Calculated properties

Task: estimate the HSE06 ΔSCF on r²SCAN+rVV10 geometries result for an O atom (bonded to C; one of 5 alike) of intact adsorbed W(CO)6 on monoclinic HfO2 (-111) surface after fluorination (18.3 × 10¹⁴ F atoms/cm²) (coverage 0.76 per nm²) (remark: its lab check passed, but had no case like this; the surface is metastable, as it has a lower form; a bond of the surface opens).
Answer: core-level O 1s binding energy (from the vacuum level of the adsorbate-free surface, calibrated to one measured line) 539.63 eV and core-level O 1s binding-energy shift (relative to the substrate's own line) 1.68 eV

Task: estimate the HSE06 ΔSCF on r²SCAN+rVV10 geometries result for an O atom (in C13H17O4Zr; bonded to C and O; accepting an H bond from O; one of 2 alike) of the adsorbed product of the step O-Zr(MeCp)2(OMe)* + O3 → O-Zr(MeCp)(OMe)(MeCpO3)* (earlier: Zr(MeCp)2Me(OMe) binds at O-H and loses Me as CH4) on low-cristobalite SiO2 (101) facet terminated by single silanols at 4.9/nm² (coverage 0.61 per nm²) (remark: its lab check passed, but had no case like this; the product may have lower forms; less sure, as electrons probably drifted into a level that the hole pulls down).
Answer: core-level O 1s binding energy (from the vacuum level of the adsorbate-free surface, calibrated to one measured line) 539.54 eV and core-level O 1s binding-energy shift (relative to the substrate's own line) 1.59 eV

Task: estimate the PBEsol ΔSCF on r²SCAN+rVV10 geometries result for a surface O atom (bonded to H and Al, and to Ta of the adsorbate; donating 2 H bonds to O; 0.3 Å above the adsorbate-free surface's top heavy atom) beside intact adsorbed Ta(OEt)5 on hydroxylated α-Al2O3(0001) surface with 15.3 bridging OH groups per nm² (coverage 0.73 per nm²) (remark: its lab check passed, but had no case like this).
Answer: core-level O 1s binding energy (from the vacuum level of the adsorbate-free surface, calibrated to one measured line) 536.02 eV and core-level O 1s binding-energy shift (relative to the substrate's own line) 1.68 eV